We ran r²SCAN with semicore states on a Ga atom (bonded to 4 O at 1.84 to 1.89 Å) (the 3rd highest in coupling of 3 such) in amorphous In-Ga oxide (In:Ga = 1:5) (defect-free, quenched sample 3) (remark: such values missed their lab check; a learned potential made the glass; the sign means little, as η is near 1) and found that its C_Q(⁷¹Ga) is -17.9 MHz.
When solid Zr(C6H6NO)2(OiPr)2 (C6H6NO has SMILES Cc1cccc([O-])n1) (molecular crystal, space group P21/c, 8 formula units per primitive cell, hypothetical packing copied from the Ti analogue) is calculated with rev-vdW-DF2, the Zr-O bond length (avg.) is 2.046 Å, the Zr-N bond length (avg.) is 2.367 Å, the nearest O–H distance between neighboring molecules is 2.17 Å, the nearest C–H distance between neighboring molecules is 2.69 Å, the closest intermolecular C···C contact is 3.26 Å and the nearest Zr–C distance between neighboring molecules is 4.18 Å.
We ran r²SCAN-D4/SMD//B3LYP-D4 on the aqueous oxidation of the Si-Si bond of Si(OH)2-Si on an edge of a ten-atom cage cut from silicon and capped with H, as on a (100) face (a cluster model of silicon) by H2O2 with HF (3 further explicit waters, etchant at 1 mol/L, its parts already together, multistep oxidation) (remark: this method missed its lab check; in ωB97M-V/SMD it lies below a neighboring minimum, so is no barrier from that side) and found that its Gibbs free energy of the first transition state (Si-O bond formation and H transfer) relative to the separated reactants at 25 °C is 57.7 kJ/mol.
We ran LC-ωPBE-D3(BJ)/SMD//B3LYP-D4 on the reaction CH3C(O)OOH + SiF3(SiH(SiH3)2) → CH3COOH + SiF3(OSiH(SiH3)2) in water (undissociated species, c = 1 mol/L, pure H2O as implicit solvent only) (remark: checked against only a few measurements) and found that its Gibbs free energy of reaction at 25 °C is -504.8 kJ/mol.
We ran DFT (PBEsol) on the band of the antisymmetric Hf-Cl stretch of Cl bonded to Hf (one mode per cell) at the reacting site after the step HfCl4 → HfCl3* + Cl* on clean InAs(110) (A_cell = 1.6 nm²) (remark: the product may have lower forms) and found that its harmonic wavenumber is 358 cm⁻¹.
We ran DFT (r2SCAN) on an O atom (bonded to 2 In and 1 Ga; 2.73 Å from the defect) at an O vacancy with one H 2.3 Å away (charge -1; as H on metal; the missing O was bonded to 3 In; the metals nearest to the vacant site are In at 1.5 Å, In at 1.9 Å, In at 2.3 Å, In at 3.1 Å and In at 3.5 Å) in In-Ga-Zn oxide (amorphous, 10:1:1 metal atomic ratio) (remark: such values missed their lab check; a learned potential made the glass; it may ionize in a larger cell; metals trap two of the electrons, and in HSE06 such forms are almost never as stable as charge +1) and found that its ¹⁷O quadrupole coupling C_Q (eQV_zz/h) is 4.03 MHz and its ηQ is 0.53.
When the SiO2 model cluster SiF3-OSiH3 at the third transition state of its silicon–oxygen bond cleavage by HF in aqueous medium (4 further explicit waters, etchant at 1 mol/L, associative path; at this point: H transfer) is calculated with B3LYP-D4/C-PCM, the Si–O(leaving group) distance is 1.818 Å and the magnitude of the imaginary wavenumber is 534 cm⁻¹.
When a shorted capacitor of tetragonal (P4mm) BaTiO3 (001) on SrO-ended SrRuO3(001) and under TiN(001) (17 cation planes thick, ending in TiO2, cubic perovskite SrRuO3 and rock-salt TiN strained to fit the film, abrupt single-domain model, polarized away from the top interface, reached by spontaneous reversal from the opposite polarity) is calculated with PBEsol on r²SCAN+rVV10 geometries (remark: not checked against measurements; the top electrode is strained by up to 6.1%; sensitive to spin; carriers spilled into the film in r2SCAN+rVV10, so barriers and fields reflect a pinned band edge, not the interface), the out-of-plane electric field in the film (negative when opposite to the polarization) is 0.1 MV/cm.
When the recoil ejection of F from the surface of initially adsorbate-free Al(110) slab with F added at an areal density of 26.7 nm⁻² (outward normal impulse on an outermost fluorine atom bound to the surface via 2 aluminum neighbors, recoil energy 9.202 eV, one trajectory in a 0.90 nm² simulation cell at 0 K) is calculated with r²SCAN molecular dynamics, the F kinetic energy perpendicular to the surface at 5.72 fs is 7.79 eV, the F kinetic energy perpendicular to the surface at 12.21 fs is 5.56 eV, the F kinetic energy perpendicular to the surface at 18.61 fs is 4.02 eV, the F kinetic energy perpendicular to the surface at 27.78 fs is 2.75 eV, the F kinetic energy perpendicular to the surface at 38.74 fs is 2.01 eV and the F kinetic energy perpendicular to the surface at 49.13 fs is 1.66 eV.
When the reaction Sn(NH3)2* + 4 F* → Sn vacancy + SnF4(NH3)2(g) at a top Sn atom (originally bonded to 6 F) on (001) surface of SnF4 (A = 1.65 nm² per surface cell) is calculated with ωB97M-V//r²SCAN+rVV10 (remark: not checked against measurements), the energy cost of releasing the etch product from the surface into the gas phase is 4.30 eV.
We ran HSE06-D3(BJ)//r²SCAN+rVV10 on the reaction PH2C(CH3)3(g) → PHC(CH3)3* + H* (dissociative adsorption; PHC(CH3)3 goes to the Ga atom and H to the P atom) at two bonded surface atoms (bare Ga and bare P) on bare GaP (110) surface (lateral cell size 1.25 nm²) (remark: r2SCAN+rVV10 missed its lab check on barriers) and found that its E(TS) − E(adsorbed reactants) is 1.40 eV, its transition-state energy relative to the separated reactants is -0.08 eV and its reverse activation barrier Ea,r is 1.04 eV.
When W(CO)6 on an otherwise clean Pt(111) surface (coverage 0.94 × 10¹⁴ cm⁻², molecular state) is calculated with r²SCAN+rVV10 (remark: the program warned about an electronic state; at best metastable, as a reacted form is lower in r2SCAN+rVV10), the net charge of the adsorbed species by Bader partitioning is 0.13 e and the work function change upon adsorption is -0.15 eV.
When the reaction SiH3* → SiH2* + H* (decomposition of an adsorbed fragment; the group's H moves to a surface C atom that is two bonds from its site) at two neighbouring top atoms (C-SiH3 and bare C) on otherwise H-covered diamond(111) (0.88 nm² cell) is calculated with r²SCAN+rVV10, the ΔZPE‡ is -0.07 eV and the zero-point correction to the reaction energy is 0.08 eV.
When the elementary step CHCC* → CHC* + C* on NiAl(100) with Al termination is calculated with harmonic transition-state theory on rev-vdW-DF2 (remark: this method missed its lab check on barriers; a much lower path may exist), the log10 of the forward rate constant in s⁻¹ at 200 °C is -8.3, the log10 of the forward rate constant in s⁻¹ at 300 °C is -4.6, the log10 of the forward rate constant in s⁻¹ at 400 °C is -1.9 and the log10 of the site-normalized backward rate constant in s⁻¹ at unit coverages, 300 °C is -6.3.
When the titanium-oxygen pair (Ti(Hf)–O(i)) in ferroelectric orthorhombic hafnium oxide (charge +1, spin 1/2, about C1 symmetry, nucleus: O with 1 Ti at 1.99 Å and 2 Hf at 2.09 to 2.12 Å, 3.34 Å from the atom with the most spin) is calculated with DD-PBE0 on HSE06 geometries (remark: this charge is never the stable one; the electron may be partly the host's own), the ¹⁷O isotropic hyperfine coupling constant is -3.79 MHz, the ¹⁷O anisotropic HFCC A_aniso (A∥ = A_iso + 2A_aniso) is -3.70 MHz, the ¹⁷O CQ is -2.47 MHz and the net spin within the atom's Voronoi cell is 0.021 electrons.
We ran harmonic transition-state theory on rev-vdW-DF2 on the reaction Ni(CH2CHCH2)(Cp)* → Ni(CH2CCH2)(Cp)* + H* on Ni-terminated δ-Ni2Si(100) (axes b < a < c) precovered with 4.8 I per nm² (1.05 nm² cell) (remark: this method missed its lab check on clean surfaces' barriers; the barrier may be too high, as the path starts above the reactants' lowest state; the layer rearranges into a higher form than its reference, and a lower one may exist; a lower path may have been missed; any barrier to entering the layer is left out; may be too fast, as any rise to the separated fragments isn't counted) and found that its log10 of the unblocked reaction probability per gas-surface encounter at 300 °C (no blocking by the layer) is -6.3.